First-principles data

the gas-phase reaction TiBr(NMe2)3 → TiBr(NMe2)2 + NMe2
functional: a collision-limit estimate on r2SCAN-D4//PBE0-D3(BJ)
remark: not checked against measurements
upper bound on log10(k∞/s⁻¹) at 200 °C: -15.6
upper bound on log10(k∞/s⁻¹) at 300 °C: -9.3
upper bound on log10(k∞/s⁻¹) at 400 °C: -4.9

F_O in amorphous In-Ga-Zn-O (In:Ga:Zn = 1:4:1), in place of an O atom that had three Ga neighbors at 1.83, 1.87 and 1.97 Å, Fermi level at the bottom of the conduction band, with 1/2 F₂ and 1/2 O₂ as references
functional: HSE06
remark: a learned potential made the glass; not checked against measurements; one site in one model; the ion has left its site, so it's more like an interstitial near a neutral vacancy
defect formation energy, q = -1: 0.76 eV

gaseous MnCl(CO)2, name: dicarbonylchloromanganese
functional: binary-encounter-Bethe (BEB) theory on Hartree-Fock orbitals with an ωB97M-V threshold
remark: not checked against measurements; Hartree-Fock's electronic state may differ from DFT's
rate coefficient for ionization by electron impact (Maxwell–Boltzmann distribution, k_BT_e = 2 eV): 4e-16 m³/s
rate coefficient for ionization by electron impact (Maxwell–Boltzmann distribution, k_BT_e = 3 eV): 2.5e-15 m³/s
rate coefficient for ionization by electron impact (Maxwell–Boltzmann distribution, k_BT_e = 5 eV): 1.4e-14 m³/s
rate coefficient for ionization by electron impact (Maxwell–Boltzmann distribution, k_BT_e = 10 eV): 7.1e-14 m³/s

free-standing (100)-oriented film of polar orthorhombic HfO₂ (Pmn21, 8 cation layers thick), indices based on a 3.4 × 5.1 × 3.8 Å unit cell, bare surfaces
functional: r2SCAN+rVV10
remark: not checked against measurements
surface energy σ (mean of both faces): 2.20 J/m^2
energy difference E − Em (m: bulk monoclinic P21/c phase): 776.7 meV per cation
parent-crystal ΔE vs. bulk monoclinic (P21/c): 109.9 meV per cation
abs(E_vac(top face) − E_vac(bottom face)): 0.01 eV

HN(CH₃)₂(a) → N(CH₃)₂(a) + H(a) on CoSi(100)-Co/Si
functional: rev-vdW-DF2
remark: this method missed its lab check
forward barrier Ea,fwd, referenced to the adsorbed reactant: 1.10 eV
Ea,app (from the gas-phase reactant): -0.38 eV

CCF₂(ads) → CCF(ads) + F(ads) on the Ir(111) surface
functional: optB88-vdW//rev-vdW-DF2
remark: not checked against measurements
energy of reaction with all species adsorbed separately: 0.70 eV

the aqueous cleavage of the Si-N bond of Si(NH2)2(OH)-NHSiH3 (a cluster model of silicon nitride) by H2O2 (keeping its O-O bond), 3 further explicit waters, etchant at 1 mol/L, associative path
functional: PBE0-D3(BJ)/SMD//B3LYP-D4
remark: this method missed its lab check; ωB97M-V's Si-N barriers are far below those from measured etch rates
Gibbs free energy of activation ΔG‡ at 25 °C for the greatest climb from the reactants or any previously reached minimum: 59.3 kJ mol⁻¹
per-bond log10 TST rate (rate in s⁻¹) for 1 M etchant at T = 25 °C: 2.4

bare Co(0001), O atom (in ClMoO2; bonded to Mo) of reacted MoO2Cl2 (split into ClMoO2 (on Co) and Cl (on Co)), coverage 1.19 per nm²
functional: RPBE ΔSCF on r2SCAN+rVV10 geometries
remark: its lab check passed, but had no case like this; other products may be lower
O 1s XPS peak position on a Fermi-referenced binding-energy scale calibrated with one measured line: 529.82 eV

the reaction C2H2* → 2 CH* on Al/Ir-terminated IrAl(110)
functional: harmonic transition-state theory on optB88-vdW//rev-vdW-DF2
remark: the same calculation in rev-vdW-DF2 missed its lab check on barriers
log10 of the forward rate constant in s⁻¹ at 200 °C: -7.3
log10 of the forward rate constant in s⁻¹ at 300 °C: -3.7
log10 of the forward rate constant in s⁻¹ at 400 °C: -1.2
log10 of the reverse rate coefficient in s⁻¹ per surface site at 300 °C, for unit coverages of the reacting species: 5.5
log10 of the reaction probability per gas-surface collision at 300 °C: 0.0

antipolar orthorhombic (Pbca) HfO2 with Ba on 3.12% of the cation sites and compensating vacancies on 1.56% of the O sites, clamped to the polar phase's (111) plane at -3% biaxial strain, in its own lowest orientation, one quasi-random Hf31BaO63 cell
functional: PBEsol
remark: not checked against measurements
energy relative to the polar orthorhombic Pca2_1 film: -35.4 meV per formula unit

Sc₅Si₃ (#193), cell and coordinates from the r²SCAN meta-GGA
functional: r2SCAN
ρ₀λ product along a (constant mean free path approximation): 32.6 ×10⁻¹⁶ Ω m²
ρ₀λ product along c (constant mean free path approximation): 29.8 ×10⁻¹⁶ Ω m²
ρλ product (constant mean free path, from the direction-averaged conductivity): 31.6 ×10⁻¹⁶ Ω m²

corundum V₂O₃
functional: RPBE//rev-vdW-DF2
remark: open d shells are described poorly without a U; only collinear orders in a small cell were searched
net moment m per formula unit: 2.28 μB
largest atomic magnetic moment: 1.07 μB
measured: ordered moment = 1.2 μB (for V)

Si substituting for Hf in a W(110)/monoclinic HfO₂(010)/W(110) stack, interface 1, 2.8 Å from the electrode's outermost plane, site with 5 O neighbours, 9.4×10¹³ per cm²
functional: LAK
remark: one site in one model; includes another atom's leaving its site; only its sign was checked against measurements
shift in electron barrier height (positive if the EWF increases): 0.00 eV

rhombohedral InSe, substitutional S impurity at the Se site, Wyckoff 3a site with 3 In neighbours, mean distance 2.65 Å, chemical potentials set to the elemental phases
functional: rev-vdW-DF2 with HSE06 band edges
remark: not checked against measurements
defect formation energy E^f for a mid-gap Fermi level: -0.12 eV
preferred defect charge q with the electron chemical potential at mid-gap: 0.00 e

PbZrO₃ (#55), substitutional Gd impurity at the Zr site, using elemental reference phases for the atomic chemical potentials
functional: r2SCAN with HSE06 band edges
remark: the guest's 4f shell is frozen; not checked against measurements
defect formation energy E^f for a mid-gap Fermi level: 1.35 eV
preferred defect charge q with the electron chemical potential at mid-gap: -1 e

clean (001)-oriented C54 TiSi₂ surface, C atom (bonded to H and 2 O, and to Si of the surface) of intact adsorbed HCOOH, surface concentration Γ = 0.64 nm⁻²
functional: r2SCAN+rVV10
remark: the thin slab distorts; the surface is metastable, as it has a lower form
d(C–H): 1.09 Å
shortest C–O bond length: 1.41 Å
d_max(C–O): 1.47 Å
C–Si bond length to the surface: 1.96 Å
vertical distance above the highest heavy atom of the adsorbate-free surface: 1.7 Å